Calculated properties

Task: estimate the PBEsol on HSE06 geometries result for an interstitial lithium atom (Li_i) in monoclinic hafnium oxide (charge 0, spin 1/2, about C1 symmetry, nucleus: O with 4 Hf at 2.12 to 2.28 Å, 2.13 Å from the atom with the most spin) (remark: this charge is never the stable one).
Answer: isotropic ¹⁷O hyperfine coupling a 0.21 MHz, axial ¹⁷O hyperfine coupling b (A∥ = a + 2b) -6.04 MHz, quadrupole coupling eQVzz/h of ¹⁷O -0.51 MHz and net spin on the atom (in its Voronoi cell) 0.078 electrons

Q: What does r2SCAN on HSE06 geometries give for an interstitial silver atom (Ag_i) in low quartz (silica) (charge +2, spin 1/2, about C2 symmetry, nucleus: O with 2 Si at 1.57 to 1.63 Å, 4.16 Å from the atom with the most spin, mean of 2 alike) (remark: in a test radical the isotropic part was over 25% off the all-electron value)?
A: The isotropic ¹⁷O hyperfine coupling a is -1.78 MHz and the axial ¹⁷O hyperfine coupling b (A∥ = a + 2b) is -2.68 MHz.

Q: What does DD-PBE0 on HSE06 geometries give for Fe on Al's site in α-Al2O3 (space group R-3c) (charge 0, spin 5/2, about C3 symmetry, nucleus: O with 3 Al at 1.85 to 1.97 Å and 1 Fe at 2.07 Å, 2.07 Å from the atom with the most spin, mean of 3 alike)?
A: The isotropic ¹⁷O hyperfine coupling a is -9.98 MHz, the axial ¹⁷O hyperfine coupling b (A∥ = a + 2b) is -3.09 MHz, the quadrupole coupling eQVzz/h of ¹⁷O is 2.40 MHz and the net spin on the atom (in its Voronoi cell) is 0.083 electrons.